Crystal  Space group  Method  Remark  Result
C6H12Cl2GeSe2  Cmc21, no. 36  r²SCAN+rVV10  -  stiffness coefficient c44 7.4 GPa; stiffness coefficient c55 4.7 GPa; stiffness coefficient c66 0.2 GPa
Y2V3O9  P21, no. 4  r²SCAN+U shifted to the HSE06 gap  -  static refractive index n(0) 2.45; ε_inf 6.02; index of refraction at 589 nm 2.95; long-wavelength birefringence 0.081; birefringence at 589 nm 0.140; lowest photon energy with direct absorption coefficient α_dir ≥ 1 μm⁻¹ 2.11 eV
LaCoN3  C2/m, no. 12  r²SCAN  -  stiffness coefficient c11 152 GPa; stiffness coefficient c12 52.7 GPa; stiffness coefficient c13 35.7 GPa; stiffness coefficient c22 105 GPa; stiffness coefficient c23 62.7 GPa; stiffness coefficient c33 189 GPa
ZrAu6Zn  C2/m  r²SCAN  -  reflectance at 450 nm 57 %; reflectance at 550 nm 56 %; reflectance at 633 nm 59 %; reflectance at 650 nm 59 %
Li3Tl3MgCl8  R-3m, no. 166  r²SCAN+rVV10 shifted to the HSE06 gap  -  lowest photon energy with direct absorption coefficient α_dir ≥ 1 μm⁻¹ 4.02 eV; theoretical absorption onset relative to the band gap 1.18 eV; lowest photon energy with direct absorption coefficient α_dir ≥ 10 μm⁻¹ 4.11 eV; direct-transition absorption coefficient α(589 nm) 0.00 per μm; theoretical maximum power conversion efficiency of a 0.5 μm thick solar cell from direct absorption 0.0 %
MnSn2SbO8  Cmmm, no. 65  r²SCAN+U  -  closest Mn–O contact distance 1.93 Å; closest Sb–O contact distance 1.97 Å; closest Sn–O contact distance 2.05 Å
SrCa2Mg2  P4/mbm  r²SCAN  -  V_zz(Sr) 1.96 ×10²¹ V/m²; Sr-site field-gradient asymmetry parameter 0.00; Sr quadrupolar coupling constant C_Q (absolute value) 14.5 MHz; highest nuclear quadrupole resonance frequency of strontium 2.41 MHz; V_zz(Ca) 1.11 ×10²¹ V/m²; Ca-site field-gradient asymmetry parameter 0.79
CaZrNi2  P4/mmm  r²SCAN  -  reflectance at 450 nm 42 %; reflectance at 550 nm 54 %; reflectance at 633 nm 55 %; reflectance at 650 nm 55 %
YPdF6  P-1, no. 2  r²SCAN  -  stiffness coefficient c45 -1.3 GPa; stiffness coefficient c46 -6.7 GPa; stiffness coefficient c56 15.3 GPa
EuRhIn  Pnma, no. 62  r²SCAN  -  V_zz(Eu) 6.06 ×10²¹ V/m²; Eu-site field-gradient asymmetry parameter 0.13; Eu quadrupolar coupling constant C_Q (absolute value) 132 MHz; highest nuclear quadrupole resonance frequency of europium 39.5 MHz; V_zz(Rh) -5.46 ×10²¹ V/m²; Rh-site field-gradient asymmetry parameter 0.79
UPtSn  F-43m  r²SCAN  -  magnetization M 0.0 Bohr magnetons per atom
Ba5(AsO4)2(SO4)S  Pm  r²SCAN  -  V/N 18 Å³/atom
Rb2Hg2Te2Se  C2/m  r²SCAN+rVV10  -  theoretical bandgap energy 0.6 eV
TaW5Mo6  Immm, no. 71  r²SCAN  -  energy width ΔE of the hyperbolic window 0.00 eV; average interband ε₂ between 800 and 2500 nm 31
MnSnF4  C2/c, no. 15  r²SCAN+U  -  K_0 66 GPa
EuYb2SbI3  P4/mmm, no. 123  r²SCAN+rVV10  -  magnetization M 1.0 Bohr magnetons per atom
Rb2(OH)Br  P21/m, no. 11  HSE06  -  theoretical bandgap energy 5.0 eV
Ba3NbO6  P1, no. 1  HSE06  -  theoretical smallest direct gap 2.42 eV
K2CrI4  I4/mmm  r²SCAN+U+rVV10  -  Cr-projected spin moment magnitude from a calculation with spin-orbit coupling 3.82 Bohr magnetons; total spin magnetization with SOC 4.01 μB per formula unit
Ba3Sr2Ca2  C2/m, no. 12  r²SCAN  -  formation enthalpy 0.0 eV/atom
Bi3TiTaO9  P21, no. 4  r²SCAN  -  conduction-band effective mass along b 0.74 m₀; electron effective mass along the a axis 1.1 m₀
C6H12N2O7Te  P-1, no. 2  r²SCAN+rVV10  -  mean Bader charge on carbon atoms 0.43 e; mean Bader charge on hydrogen atoms 0.44 e; mean Bader charge on oxygen atoms -1.25 e; mean Bader charge on nitrogen atoms -1.33 e; mean Bader charge on tellurium atoms 3.50 e
Li4MnNb2WO12  P1, no. 1  r²SCAN+U  -  average Bader volume per Li atom 3.0 Å^3; average Bader volume per Mn atom 6.7 Å^3; average Bader volume per Nb atom 9.0 Å^3; average Bader volume per W atom 8.5 Å^3; average Bader volume per O atom 13.0 Å^3
CrPSe3  P-1, no. 2  r²SCAN+rVV10  -  electron mass 12° off the [11−1] direction 0.85 m₀; electron effective mass at 25° from the a axis 1.1 m₀; electron effective mass at 18° from the b axis 2.1 m₀
NaOsCl6  P42/m, no. 84  r²SCAN+rVV10  -  E_hull 0.0 meV per atom; cohesion energy 3.26 eV/atom; mass per unit volume 3.56 g/cc; ΔE_f with SOC -1.063 eV/atom
CsAu2PSe4  I222  r²SCAN+rVV10  -  closest P–Se contact distance 2.24 Å; closest Au–Se contact distance 2.43 Å; closest Cs–Se contact distance 3.67 Å
C14H18Cl2N2O2Pd  P21/c, no. 14  r²SCAN+rVV10  -  average Bader volume per N atom 11.1 Å^3; average Bader volume per H atom 5.9 Å^3; average Bader volume per Pd atom 19.3 Å^3; average Bader volume per C atom 10.1 Å^3; average Bader volume per O atom 14.7 Å^3; average Bader volume per Cl atom 29.3 Å^3
brownmillerite Sr2In2O5  Ima2  r²SCAN  -  average Bader volume per Sr atom 16.9 Å^3; average Bader volume per In atom 13.6 Å^3; average Bader volume per O atom 15.8 Å^3
MnCr2VO6  P1, no. 1  r²SCAN+U  -  stiffness coefficient c24 4.2 GPa; stiffness coefficient c25 2.8 GPa; stiffness coefficient c26 1.6 GPa; stiffness coefficient c34 -1.8 GPa; stiffness coefficient c35 2.5 GPa; stiffness coefficient c36 -0.5 GPa
MgHfNiRh  F-43m  r²SCAN  -  spectral position of the reflectivity minimum 640 nm; R_min at the reflectivity dip 33 %
Hf4InAsN2  P-6m2  r²SCAN  -  shear modulus 102 GPa; Young's modulus 254 GPa; Poisson's ratio (μ) 0.25; mass per unit volume 12.1 g/cc; bulk modulus −V(∂P/∂V) 166 GPa; universal elastic anisotropy index 0.10
Ca3Au4Ga7  C2/m, no. 12  r²SCAN  metallic, and in good metals electrons carry most of the heat  bulk/shear modulus ratio 2.69; longitudinal elastic wave velocity (v_l) 3.69 km/s; transverse elastic wave velocity v_t 1.84 km/s; Debye sound velocity v_D 2.06 km/s; T_D 228 K; minimum phonon thermal conductivity 0.56 W/m·K